Q: What does r2SCAN meta-GGA give for a (101) slab of Ca₆MgAl (space group I4/mmm) (top layer half a layer of Mg, then Ca)?
A: The specific surface energy is 0.63 J/m2.

Q: What does r2SCAN meta-GGA give for a (110) slab of PrRe₄Si₂ (space group Cmmm) (top layer half a layer of Pr, then Re)?
A: The specific surface energy is 2.70 J/m2.

Task: estimate the r2SCAN meta-GGA result for a (001) slab of K₂Cu₃(SeO₃)₄ (space group P-1) (top layer Se, then 2 O).
Answer: specific surface energy 0.11 J/m2

Task: estimate the r2SCAN meta-GGA result for a (100) slab of beta′-NbRu (top layer half a layer of Ru, then Nb).
Answer: specific surface energy 2.50 J/m2